Simulation summary

Within r2SCAN, YSc2Ga2N5 [R-3m] is found to have a mh* (harmonic average over directions) of 0.658 m0.
ordered Cd0.75Zn0.25Te0.5Se0.5 [Amm2] (uniaxially strained by -3.6% along [001]) was studied in r2SCAN, where its electron effective mass equals 0.10 m0.
AuCuSn2 [P-6m2] (-2% uniaxial strain along [1-100]) was studied in PET-OMat-S (machine-learned potential), where its volume equals 21.5 Å^3/atom.
Within r2SCAN+rVV10, 2H-WTe2 [P63/mmc] is found to have a cell length a of 3.545 Å, a lattice parameter c of 14.24 Å, a ρ_calc of 9.406 g/cc and an average distance from each atom to its closest neighbor of 2.726 Å. Experimentally, WTe2 (Pmn21) has a density of 9.43 g/cm³.